1. Si on Al's site in a stack of amorphous Al2O3 between Mo(110) electrodes, 3.1 Å from the electrode's outer plane at interface 1, in the amorphous Al2O3, at a site bonded to 4 O, 8.9×10¹³ per cm²: LAK (remark: one site in one model) Bader electrons gained by the electrode from the defect 0.39, charge state of the Si atom by Bader charge partitioning 3.35 e
2. amorphous SiO2 with a surface OH density of 4.1 nm⁻², C atom (in C3H8HfN; bonded to 3 H and N) of the adsorbed product of the step O-H* + (O)2Hf(NEtMe)2* → (O)3Hf(NEtMe)* + HNEtMe (earlier: Hf(NEtMe)4 binds at O-H and loses NEtMe as HNEtMe, then the grafted group loses NEtMe as HNEtMe to another O-H), adsorbate coverage of 0.69 per nm²: r²SCAN on r²SCAN+rVV10 geometries (remark: one small patch, and a learned potential made the glass; the surface is metastable, as it has a lower form; the product may have lower forms) atoms-in-molecules (AIM) charge on C in the ground state 0.39 e, Bader charge on core-ionised C, counting the hole's positive charge -0.75 e, number of electrons gained by the adsorbate on core-hole formation from Bader analysis, which overestimates the charge transfer 0.14
3. clean α-Al2O3(0001) surface, ordered monolayer of the sulfonic acid C6H6O3S (R-SO3H → RSO3* + H*, R = phenyl, H* on a surface anion), 3.41 molecules/nm², 2 per cell: rev-vdW-DF2 (remark: this kind of calculation missed its lab check) film thickness from the topmost atom of the uncoated substrate to the topmost atom of the monolayer, ignoring hydrogen 6.2 Å
4. BP in F-43m, slip by 1/6[11-2] on (111), in the glide set: HSE06 on r²SCAN geometries (remark: not checked against measurements) γ_us (normal relaxation only) 3059 mJ/m², generalised stacking fault energy at complete slip, with relaxation restricted to the normal direction 73.3 mJ/m²
5. bare Si0.5Ge0.5(100), with buckled dimers (p(2×2)), recoil ejection of Ge from the surface, kick along the outward normal to the Ge atom, which has 2 Ge-Ge and 1 Ge-Si bonds to the surface and is outermost, 1.22 nm² cell at 0 K: r2SCAN (remark: on a coarse k-mesh that may miss the band edges) calculated bandgap (E_g) of the slab model before recoil momentum is imparted 0.58 eV
6. F-terminated m-HfO2(-111) (18.3 F nm⁻²), ligand transfer F* + BCl3 → Cl* + BFCl2, which hands Cl to a top Hf atom (originally bonded to 5 F and 3 O; already with 2 Cl in place of as many F; already 2.8 Å from its original site), surface unit cell of 1.31 nm²: HSE06-D3(BJ)//r²SCAN+rVV10 (remark: not checked against measurements; other bonds change too; the starting surface has a lower form; the surface is metastable, as it has a lower form) ΔE_r from isolated reactants to desorbed products -0.24 eV, ΔE from separated reactants to adsorbed products, prior to desorption -1.27 eV, desorption energy of the volatile product 1.03 eV
7. free pair of neutral zinc and arsenic atoms, lowest-energy state found, with respect to the isolated atoms: scalar-relativistic PBE0 (remark: not checked against measurements) pair potential V(r) at r = 2 Å 0.563 eV, pair potential V(r) at r = 2.2 Å -0.014 eV, pair potential V(r) at r = 2.4 Å -0.320 eV
8. gaseous GeCl(NH2)2⁻, singlet, anion of: diamidochlorogermanium: ωB97X-D3(BJ) net Hirshfeld charge on the Ge atom 0.03 e, net Hirshfeld charge on the Cl atom -0.49 e, partial charge carried by each NH₂ moiety in the Hirshfeld scheme -0.27 e
9. free pair of neutral aluminum and potassium atoms, lowest-energy state found, with respect to the isolated atoms: scalar-relativistic CCSD(T) (remark: not checked against measurements) pair potential V(r) at r = 0.9 Å 113.9 eV, pair potential V(r) at r = 1 Å 80.25 eV, pair potential V(r) at r = 1.1 Å 54.93 eV, pair potential V(r) at r = 1.2 Å 37.42 eV, pair potential V(r) at r = 1.3 Å 25.71 eV, pair potential V(r) at r = 1.4 Å 17.95 eV
10. amorphous 1:3:2 indium-gallium-zinc oxide, Zn atom (bonded to 4 O; 3.73 Å from the defect) at an O vacancy holding one H (charge -1; as H on metal; the missing O was bonded to 2 Ga and 1 Zn; nearest metals Zn at 1.2 Å, Ga at 1.8 Å, Ga at 2.2 Å, Zn at 3.1 Å and Zn at 3.6 Å): LAK on r²SCAN geometries (remark: such values missed their lab check; a learned potential made the glass; metals trap two of the electrons, and in HSE06 such forms are almost never as stable as charge +1; includes a lasting rearrangement of the glass; the sign means little, as η is near 1) C_Q (e²qQ/h) of ⁶⁷Zn -22.7 MHz
11. single Mo adatom on freestanding graphene with a four-atom hole (one C and its three neighbours) passivated by one H per rim atom (6 rim atoms): rev-vdW-DF2 on r²SCAN+rVV10 geometries (remark: the same calculation in r2SCAN+rVV10 missed its lab check; may not be converged) transition-state energy for penetration relative to the free atom -1.69 eV, saddle-point energy for permeation through the sheet, relative to an adatom on the pristine sheet -1.34 eV
12. (010) 180° domain wall in orthorhombic Pca21 Hf0.5Zr0.5O2, with the tetragonal pattern kept and the polar layers in register, cations ordered in planes that alternate along c, at +1% biaxial strain across the polar axis: r²SCAN+rVV10 (remark: not checked against measurements) domain wall energy 322.6 mJ/m², barrier for the whole wall to move one step, with oxygen staying in its cation tetrahedron 56.3 mJ/m², critical field for rigid domain-wall motion at 0 K with oxygen remaining in its cation tetrahedron 3.4 MV/cm, polarization step across the wall, oxygen staying in its cation tetrahedron 100.6 μC/cm2, expansion across the domain wall 9 pm
13. wurtzite AlN in P63mc, vanadium interstitial migration, path: the lowest for long-range travel within one plane, charge +2: PBEsol (remark: depends on the cell's size; a rival form or path lies close; the supercell may bias an open shell's anisotropy; not checked against measurements) slope of migration energy vs. tensile biaxial strain in the (001) plane 85 meV/%, lower limit over orientations of the slope of hopping barrier versus tensile strain, uniaxial loading along [100] 22 meV/%, highest change in migration barrier per unit tensile strain over all orientations, uniaxial stress along [100] 34 meV/%
14. low-density a-InGaZnO4 model with ρ = 5.24 g·cm⁻³, O atom (bonded to 2 In and 1 Ga; 2.17 Å from the defect) at interstitial H (charge +1; as a hydroxyl; nearest metals In at 2.4 Å, In at 2.6 Å, Ga at 2.9 Å, Ga at 3.0 Å and Zn at 3.2 Å): HSE06 on r²SCAN geometries (remark: such values missed their lab check; a learned potential made the glass) C_Q(¹⁷O) -3.33 MHz
15. gaseous TeH(vinyl), name: hydrido(vinyl)tellurium: B2GP-PLYP-D3(BJ)//ωB97X-D3(BJ) (remark: not checked against measurements; the ion is at best metastable) adiabatic electron affinity E_ea -0.31 eV, anion vertical detachment energy 1.13 eV
16. Rh(CH2CHCH2)3 on Rh(111): detailed balance with unit sticking on optB88-vdW//rev-vdW-DF2 (remark: the same calculation in rev-vdW-DF2 missed its lab check on binding energies) log10 of the rate constant for desorption in s⁻¹ at 200 °C 3.5, log10 of the rate constant for desorption in s⁻¹ at 300 °C 5.9, log10 of the rate constant for desorption in s⁻¹ at 400 °C 7.5